Simulation summary

## Hf(NH)Br3* → HfNBr3* + H* on Hf/N-terminated HfN(100)
harmonic transition-state theory on rev-vdW-DF2 results
remark: this method missed its lab check on barriers
decadic logarithm of the forward rate coefficient in s⁻¹ at 200 °C: -5.0
decadic logarithm of the forward rate coefficient in s⁻¹ at 300 °C: -1.9
decadic logarithm of the forward rate coefficient in s⁻¹ at 400 °C: 0.3
300 °C reverse rate constant per site at unit coverages, log10(k/s⁻¹): 0.6

## zircon-type ZrSiO4, N-for-O substitution (N_O), charge state +3, total spin 1, approximate point group C1
PBEsol on HSE06 geometries results
remark: this charge is never the stable one; a lower, rearranged state exists
net spin magnetization summed over all N sites: 1.39 electrons
net spin magnetization summed over all O sites: 0.55 electrons
net spin magnetization summed over all Si sites: 0.03 electrons
net spin magnetization summed over all Zr sites: 0.04 electrons

## β-Si3N4(0001) with NH2 and NH coverages of 6.0 and 6.0 nm⁻², band of the N-C stretch of CH2 bonded to C and N (mixed with the rock of CH3 bonded to C; C-C stretch of CH3 bonded to C; one mode per cell) at the reacting site after the step N-Hf(NH2)(NEtMe)2* + NH3 → N-Hf(NH2)2(NEtMe)* + HNEtMe (earlier: Hf(NEtMe)4 binds at N-H and loses NEtMe as HNEtMe, then NH3 replaces the grafted group's NEtMe with NH2, releasing HNEtMe), cell area 1.5 nm²
rev-vdW-DF2 results
remark: not checked against measurements; the product may have lower forms
per-cell infrared absorption intensity for light polarized normal to the surface: 0.0 km/mol

## quartz (SiO2) [P3_221, No. 154], vacancy–F complex (V_O–F_O), total magnetic moment 1 μB for q = +2 and 0 μB for q = +1, metastable configuration at q = +2
r²SCAN results
remark: one charge is never the lowest (negative U); the pair isn't bound at some charges; one charge would lose its carrier to a band; this method missed its lab check
(2+/+) level relative to the valence band maximum: -0.71 eV
(2+/+) level's depth below the conduction band minimum: 7.32 eV

## amorphous In-Zn oxide (In:Zn = 1:5), In atom (bonded to 5 O; to 6 O without the defect; 2.58 Å from the defect) at an O vacancy (charge 0; the missing O was bonded to 1 In and 3 Zn; nearest metals Zn at 1.6 Å, Zn at 2.1 Å, Zn at 2.3 Å, In at 2.6 Å and Zn at 3.3 Å)
r²SCAN results
remark: not checked against measurements; a learned potential made the glass; with the core hole its sign may differ
In 1s binding energy shift without final-state effects, relative to the In average in the defect-free film: 0.16 eV
In 1s binding energy shift in the initial-state approximation, relative to the same atom without the defect: 0.16 eV

## 3C-SiC [F-43m], Be on Si's site, 3C polytype, charge -1, spin 1/2, about C3v symmetry, nucleus: Si with 4 C at 1.88 to 1.89 Å, 4.64 Å from the atom with the most spin, mean of 3 alike
PBEsol on HSE06 geometries results
Voronoi atomic spin population ρ: 0.005 electrons

## As dangling bond (backed by two Ga and one In) with O in place of the As near the interface of Al2O3 on In0.5Ga0.5As(110), in In0.5Ga0.5As, 1.0 Å from interface 2 (lower (110) face of In0.5Ga0.5As, against Al2O3)
r²SCAN results
remark: one site in one model; a nearby site is lower; a lower state of another sort isn't counted; includes a wider rearrangement of the stack; not checked against measurements
passivation reaction energy (negative if exothermic) exchanging atoms with O2 molecules and grey As (Fermi level at mid-gap of In0.5Ga0.5As): -2.30 eV

## theta-Al2O3, Si–N complex (Si_Al–N_O), charge 0, at a 4-fold site of O, Cs symmetry, local vibrational mode: the only one, shared by the defect's N and Si
r²SCAN results
remark: its lab check passed, but had no case like this
change in harmonic wavenumber when the defect's silicon-28 atom is replaced by silicon-30: -7.5 cm^-1
change in harmonic vibrational frequency on ¹⁵N labelling of the ¹⁴N atom of the defect: -20.7 cm^-1

## CH3OH* → CH3* + OH* on PF3/Rh(111) (PF3 precoverage = 3.0 nm⁻²), surface cell area 1.01 nm²
harmonic transition-state theory on r²SCAN+rVV10//rev-vdW-DF2 results
remark: the same calculation in rev-vdW-DF2 missed its lab check on clean surfaces' barriers; the slab's lower magnetic state isn't used
decadic logarithm of the forward rate coefficient in s⁻¹ at 200 °C: -6.4
decadic logarithm of the forward rate coefficient in s⁻¹ at 300 °C: -3.0
decadic logarithm of the forward rate coefficient in s⁻¹ at 400 °C: -0.6
300 °C reverse rate constant per site at unit coverages, log10(k/s⁻¹): -6.5
log10 of the reactive sticking coefficient at 300 °C, neglecting site blocking by the layer: -11.5

## cubic Mo3 Si1 [Pm-3n, No. 223], Li at an interstitial site (Li_i)
r²SCAN results
remark: not checked against measurements
solution energy of Li relative to bulk Li: 5.22 eV

## (111)-oriented CoSi2 with a bare surface ending in the atomic planes Si, Co, Si, Ru atom (in O3Ru; bonded to 3 O, and to Si and 2 Co of the surface) of reacted RuO4 (split into O3Ru (on Co and Si) and O (on Co and Si)), adsorbed at an areal density of 0.91/nm²
PBEsol ΔSCF on r²SCAN+rVV10 geometries results
remark: not checked against measurements; other products may be lower; less sure for a transition metal in a compound
work-function-corrected Ru 3d5/2 binding energy shift vs. Ru with 4 bonded O neighbours in RuO4 vapour (Φ of the adsorbate-free surface added): -9.73 eV

## trigonal N1 Nb2 [P-31m, No. 162], vanadium-for-Nb substitution
r²SCAN results
remark: not checked against measurements
solution energy of V relative to bulk V and bulk Nb: 0.33 eV